Computed values

| crystal | system | functional | intrinsic atomic orbital (IAO) charge of the Sn atom [e] | intrinsic atomic orbital charge on the ethylenediamine ligand [e] | average IAO charge per water ligand [e] | IAO partial charge of the OH ligand [e] | q_IAO(most positive H) [e] |
|---|---|---|---|---|---|---|---|
| aqueous [Sn(C2H9N2)(OH)(H2O)3]²⁺ | roughly square pyramidal, singlet, ligand bound by 1 amine N, protonated at amine N; ligand, in any protonation state: ethylenediamine | ωB97M-V/SMD//B3LYP-D4 with no outer waters | 1.10 | 1.12 | 0.10 | -0.53 | 0.427 |